DFT results

formula  space group  system  theory  remark  substitution energy [eV]
Ca3SbBr3  #221  Si incorporated on the Sb sublattice (SiSb), 1/4 substitution  MACE-MPA-0 (machine-learned potential)  -  1.76
Ti3MnC2As2  #156  N incorporated on the C sublattice (NC) (next to 3 Mn and 3 Ti), 1/8 substitution  PET-OMat-S (machine-learned potential)  -  -1.09
CoPdGe  #189  Fe incorporated on the Co sublattice (FeCo), 1/9 substitution  r²SCAN  not the ground state; doubtful: the cells may differ in a second way, such as a distortion that only some of them made, so their differences needn't come from the stated change  -0.38
Nb2W2Se5Te3  P1  Bi substituting for Te (site 3 of 3), 1 in 6  PET-MAD-S 1.6 (machine-learned potential)  doubtful: it includes the strain energy of another functional's geometry  1.03
Sn3Ge2Si2  P1  Al substituting for Si (next to 3 Ge and 1 Si), 1 in 8  HSE  -  -0.07
In3Al3P5As  P1  Pb substituting for In (site 2 of 3), 1 in 6  LDA  doubtful: it includes the strain energy of another functional's geometry  1.41
SnGe5SeTe5  #6  Ga incorporated on the Sn sublattice (GaSn), 1/4 substitution  GGA-PBEsol  -  0.18
SiTe  -  Al incorporated on the Si sublattice (AlSi) in a sheet, 1/18 substitution  r2SCAN+D3(BJ)-ATM  doubtful  -0.65
Hg4S2SeTe  #25  Cl incorporated on the Se sublattice (ClSe), 1/4 substitution  N12  doubtful: it includes the strain energy of another functional's geometry  -0.28
ZrPbK2Te4  #10  Ti incorporated on the Zr sublattice (TiZr), 1/4 substitution  GGA-PBEsol  -  0.99
CaTi2O4  Cmcm  Sc substituting for Ca, 1 in 6  MACE-MPA-0 (machine-learned potential)  -  0.31
Zn2Sc  #189  Ti incorporated on the Sc sublattice (TiSc), 1/9 substitution  HSE  -  0.85
InTa4C2P  #187  Nb incorporated on the Ta sublattice (NbTa) (site 1 of 2), 1/16 substitution  GGA-PBEsol  -  -0.16
YB6  Pm-3m  Ba substituting for Y, 1 in 4  r2SCAN+rVV10  -  -0.26
CdRb4Cl6  #167  Na incorporated on the Rb sublattice (NaRb) (8-fold site), 1/16 substitution  HSE  -  0.76
PdSrGe3  #107  Cd incorporated on the Pd sublattice (CdPd), 1/5 substitution  GGA-PBEsol  -  1.69
L12 Rh3Ti  -  W incorporated on the Ti sublattice (WTi), 1/8 substitution  GGA-PBEsol  -  1.03
Ni9Ti2Sb  #123  Pb incorporated on the Sb sublattice (PbSb), 1/4 substitution  GGA-PBEsol  -  1.10
Cu3Au-type SnPt3  -  Pd incorporated on the Sn sublattice (PdSn), 1/8 substitution  MACE-MPA-0 (machine-learned potential)  -  1.61
D022 Al3V  -  Ag incorporated on the vanadium sublattice (Ag(V)), 1/9 substitution  LDA  doubtful: it includes the strain energy of another functional's geometry  1.92
Al4Au3Sr2Sb  #115  Zn incorporated on the Au sublattice (ZnAu) (4-fold site), 1/12 substitution  vdW-DF3-opt2  doubtful: it includes the strain energy of another functional's geometry  0.72
TiW3Ta2C6  #99  Si incorporated on the C sublattice (SiC) (next to 4 Ta and 2 W), 1/24 substitution  BEEF-vdW  doubtful: it includes the strain energy of another functional's geometry  3.76
CuLa3  #62  Lu incorporated on the La sublattice (LuLa) (15-fold site), 1/24 substitution  r2SCAN+SOC  doubtful: it includes the strain energy of another functional's geometry  0.06
monoclinic WP2  -  N incorporated on the P sublattice (NP) (6-fold site), 1/24 substitution  vdW-DF  doubtful: it includes the strain energy of another functional's geometry  1.22
TbRh3B2  P6/mmm  Cl substituting for B, 1 in 12  PET-OMat-S (machine-learned potential)  -  1.90
Cu5Si  #8  Ge incorporated on the Si sublattice (GeSi), 1/6 substitution  HSE  -  0.23
TiZrTe4  #10  Fe incorporated on the Ti sublattice (FeTi), 1/4 substitution  LDA  doubtful: it includes the strain energy of another functional's geometry  3.13
Al3Pd  #62  Sn incorporated on the Al sublattice (SnAl) (9-fold site), 1/24 substitution  GGA-PBEsol  -  0.47
AuYCaSeTe2  #63  Hg incorporated on the Au sublattice (HgAu), 1/6 substitution  PET-OMat-S (machine-learned potential)  -  0.88
stannite Cu2ZnSiTe4  I-42m  Be substituting for Si, 1 in 5  r²SCAN  doubtful  -0.42
Al3Zr12Mg  #123  In incorporated on the Al sublattice (InAl) (site 2 of 2), 1/6 substitution  SevenNet-l3i5 (machine-learned potential)  -  0.26
Pt2SrSi  #153  La incorporated on the Sr sublattice (LaSr), 1/9 substitution  HSE  -  -0.77